1. amorphous Al₂O₃ with 7.2 OH groups/nm², N atom (in C12H31MoN4; bonded to H, 2 C and Mo; donating an H bond to O) of reacted Mo(NtBu)2(NMe2)2 (turned into C12H31MoN4 (with H from the slab, on O)), θ = 0.45 nm⁻²: r2SCAN on r2SCAN+rVV10 geometries (remark: one small patch, and a learned potential made the glass; the surface is metastable, as it has a lower form; other products may be lower) ground-state Bader charge of N -1.21 e, Bader charge on N in the core-hole state, including the charge of the hole -1.22 e, number of electrons gained by the adsorbate on core-hole formation from Bader analysis, which overestimates the charge transfer 0.11
2. GaN (gallium mononitride), Ca-Ge pair (Ca_Ga–Ge_Ga), charge 0, atom: N with 1 Ge at 1.83 Å, 2 Ga at 1.93 Å and 1 Ca at 2.25 Å, 1.8 Å from the defect: r²SCAN ground-state Bader charge of N -1.67 e, Bader charge difference Δq of N (defective minus pristine crystal) -0.06 e
3. TiN(001)/a-SiO₂/TiN(001) MIM structure with 1.7 added oxygen atoms per nm², N atom (bonded to 5 Ti at 2.04 to 2.11 Å; 2.1 Å from the defect's centre; 2.2 Å into the electrode from the electrode's outer plane) at a Ti vacancy (in the electrode's outer plane) in a stack: r²SCAN (remark: one small model of the interface) ground-state Bader charge of N -1.69 e
4. clean monoclinic HfO₂(1̄11) slab, N atom (in C2H6N; bonded to 2 C, and to Hf of the surface) of the adsorbed product of the step SiH(NMe2)3 → SiH(NMe2)2* + NMe2*, θ = 0.76 nm⁻²: r2SCAN on r2SCAN+rVV10 geometries (remark: the product may have lower forms) ground-state Bader charge of N -1.29 e, Bader charge on N in the core-hole state, including the charge of the hole -1.19 e, number of electrons gained by the adsorbate on core-hole formation from Bader analysis, which overestimates the charge transfer 0.29
5. (101)-oriented α-cristobalite SiO₂ with a single-silanol surface concentration of 4.9 × 10¹⁴ cm⁻², N atom (in C4H11N2Sb; bonded to 2 C and Sb; accepting an H bond from O) of the adsorbed product of the step O-Sb(NMe2)2* + H → O-Sb(NMe2)(NMeCH2)* + H2 (earlier: Sb(NMe2)3 binds at O-H and loses NMe2 as HNMe2), θ = 0.61 nm⁻²: r2SCAN on r2SCAN+rVV10 geometries (remark: the product may have lower forms; less sure, as electrons probably drifted into a level that the hole pulls down) Bader charge on N in the core-hole state, including the charge of the hole -1.18 e, number of electrons gained by the adsorbate on core-hole formation from Bader analysis, which overestimates the charge transfer 0.15
6. clean TiN(100) surface, surface N atom (bonded to 5 Ti, and to C of the adsorbate; level with the adsorbate-free surface's top heavy atom) beside intact adsorbed CF2, θ = 0.86 nm⁻²: r2SCAN on r2SCAN+rVV10 geometries ground-state Bader charge of N -1.68 e, Bader charge on N in the core-hole state, including the charge of the hole -1.43 e
7. TiN(001)/a-ZrO₂/TiN(001) MIM structure with 5.2 added oxygen atoms per nm², N atom (bonded to 6 Ti at 2.12 to 2.27 Å; 2.9 Å from the defect's centre; 2.2 Å into the electrode from the electrode's outer plane) at O on N's site (in the electrode's outer plane) in a stack: r²SCAN (remark: one small model of the interface) ground-state Bader charge of N -1.79 e
8. wurtzite AlN (P63mc), Hf on Al's site next to interstitial N, charge 0: r²SCAN avg. Bader charge (2 N sites, 3.8 Å from defect center) -2.38 e, QTAIM charge of a single Al atom 3.8 Å away from the defect centre 2.40 e, QTAIM charge of a single N atom 3.9 Å away from the defect centre -2.40 e, QTAIM charge of a single Al atom 5.8 Å away from the defect centre 2.40 e
9. amorphous Si3N4 with 4.3 F and 4.3 NH per nm², surface N atom (bonded to H and 2 Si, and to Hf of the adsorbate; 0.8 Å below the adsorbate-free surface's top heavy atom) beside intact adsorbed HfCl4, coverage 0.86 per nm²: r2SCAN on r2SCAN+rVV10 geometries (remark: one small patch, and a learned potential made the glass; the surface is metastable, as it has a lower form) ground-state Bader charge of N -1.95 e, Bader charge on N in the core-hole state, including the charge of the hole -1.59 e
10. bixbyite In2O3 (Ia-3), Mo on In's site next to N on O's site, charge +2, on the In site with 6 O at 2.13 to 2.23 Å, atom: N with 1 Mo at 1.75 Å and 3 In at 2.36 to 2.45 Å, part of the defect: r²SCAN ground-state Bader charge of N -1.22 e
11. h-boron nitride (P6₃/mmc, no. 194), Al-N pair (Al_B–N_B), experimental lattice constants, q = +2: r²SCAN QTAIM charge of a single N atom 2.4 Å away from the defect centre -2.24 e, QTAIM charge of a single N atom 2.8 Å away from the defect centre -2.31 e, QTAIM charge of a single N atom 3.0 Å away from the defect centre -1.15 e, avg. Bader charge (2 B sites, 3.1 Å from defect center) 2.23 e, QTAIM charge of a single B atom 3.4 Å away from the defect centre 2.23 e, avg. Bader charge (2 B sites, 3.7 Å from defect center) 2.21 e
12. distorted, bare (100) slab of cubic TaN, surface N atom (bonded to 5 Ta, and to Ru of the adsorbate; 0.8 Å below the adsorbate-free surface's top heavy atom) beside intact adsorbed RuO4, θ = 0.65 nm⁻²: r2SCAN on r2SCAN+rVV10 geometries (remark: the thin slab distorts; the surface is metastable, as it has a lower form; partly dissociated, with a bond stretched by over 18%; may be in another magnetic state; a bond of the surface opens) ground-state Bader charge of N -1.65 e, Bader charge on N in the core-hole state, including the charge of the hole -1.40 e
13. Si₀.₅Ge₀.₅(100) passivated with OH on the Si end and H on the Ge end of every dimer, switching sides from one dimer to the next in the row, N atom (in F2N; bonded to 2 F, and to Ge of the surface) of reacted NF3 (split into F2N (on Ge) and F (on Si)), θ = 0.82 nm⁻²: r2SCAN on r2SCAN+rVV10 geometries (remark: one random arrangement of the alloy; other products may be lower) ground-state Bader charge of N 0.18 e
14. pristine ruthenium (0001) substrate, N atom (bonded to C and Mo, and to 2 Ru of the surface) of intact adsorbed Mo(NtBu)2(NMe2)2, θ = 0.63 nm⁻²: r2SCAN on r2SCAN+rVV10 geometries (remark: partly dissociated, with a bond stretched by over 18%) ground-state Bader charge of N -1.11 e, Bader charge on N in the core-hole state, including the charge of the hole -1.13 e, number of electrons gained by the adsorbate on core-hole formation from Bader analysis, which overestimates the charge transfer 0.87